{"formula": "Be3BN3", "sg": "P63/mmc", "xc": "HSE06", "calculated band gap [eV]": 3.94}
{"formula": "K2NiP2", "sg": "Cmcm", "xc": "HSE06", "calculated band gap [eV]": 1.81}
{"formula": "IrLi4O4", "sg": "Pmmm", "xc": "HSE06", "calculated band gap [eV]": 1.44}
{"formula": "CsCa(OH)3", "sg": "P1", "xc": "r2SCAN+rVV10", "calculated band gap [eV]": 5.03}
{"formula": "BeF2O5P2", "sg": "I2_13", "xc": "HSE06", "calculated band gap [eV]": 8.50}
{"formula": "2H-PbI2", "sg": "P-3m1", "experimental value": "band gap 2.6 eV (300 K)", "xc": "HSEsol", "calculated band gap [eV]": 2.90}
{"formula": "Ac6Mn4O7P4", "sg": "P-4m2", "xc": "r2SCAN", "calculated band gap [eV]": 0.96}
{"formula": "LiPRb2", "sg": "Cmcm", "xc": "HSEsol", "calculated band gap [eV]": 1.51}
{"formula": "Cu2S4TaTl", "sg": "Ama2", "xc": "HSE06", "calculated band gap [eV]": 2.75}
{"formula": "CoCrS2", "sg": "R3m", "xc": "r2SCAN+rVV10", "calculated band gap [eV]": 0.00}
{"formula": "F4LiOTa", "sg": "P4/n", "xc": "HSE06", "calculated band gap [eV]": 6.54}
{"formula": "S2TlYb", "sg": "R-3m", "xc": "r2SCAN", "calculated band gap [eV]": 0.06}
{"formula": "AuHg2O4Tl", "sg": "I4/m", "xc": "rev-vdW-DF2", "calculated band gap [eV]": 0.99}
{"formula": "Br6Se8Tl2Zr5", "sg": "P-3", "xc": "HSE06", "calculated band gap [eV]": 1.10}
{"formula": "SrFe2Se4", "sg": "I422", "xc": "r2SCAN+rVV10", "calculated band gap [eV]": 1.05}
{"formula": "AuNbO4Tl2", "sg": "Amm2", "xc": "HSE06", "calculated band gap [eV]": 2.37}